monoclinic Na3LiSi2O6(10-1) surface [P2_1, No. 4] / r2SCAN+rVV10 / E_surf 0.93 J m⁻²
orthorhombic CoNiGe2 [Pmn2_1, No. 31] / r2SCAN / calculated electronic band gap 0.00 eV